Simulation summary

When the (001) GeO2 surface [Pnma] (d_slab = 12.2 Å) is calculated with HSE06, the surface energy per unit area is 1.60 J m⁻².

When the (001) surface of V2MnPd6 [C2/m] (7.7 Å film) is calculated with r²SCAN, the net magnetic moment μ is 0.96 μ_B/atom.

When a lanthanum-on-strontium substitution (La_Sr) in SrAuSbSe3 [P21/m] (1 of 4 replaced) is calculated with r²SCAN, the substitution energy E_sub is -0.52 eV.

We ran GGA-PBEsol on Ag4Zn2SnSiO8 [P1] and found that its mixing enthalpy with respect to Pc Ag2ZnSiO4 and Pc Ag2ZnSnO4 is 2.943 meV atom⁻¹.

When a neutral platinum interstitial (Pt_i) in Sr3Pt4Zn4 [I-42m] (33-atom supercell, referenced to the pure elements) is calculated with r²SCAN, the defect formation enthalpy ΔHf is 0.07 eV.

When a titanium-on-zirconium substitution (Ti_Zr) (site 3 of 3) in Hf2Zr6CN7 [P-1] (1 of 12 replaced) is calculated with r²SCAN, the density of states within about 0.4 eV of the Fermi energy is 0.315 states/eV per atom.

We ran GGA-PBEsol on a neutral lanthanum antisite on the iron site (La_Fe) in cubic Laves phase LaFe2 (supercell size: 24 atoms) and found that its density of states within about 0.4 eV of the Fermi energy is 1.173 states/eV per atom, its spin polarization near EF is -39.46 %, its cell spin magnetic moment is 22.12 Bohr magnetons and its maximum site-projected spin moment is 1.861 Bohr magnetons.

We ran HSE06 on the (11-20) Pb4SSe2Te surface [R3m] (d_slab = 6.5 Å) and found that its theoretical lowest direct bandgap is 1.325 eV.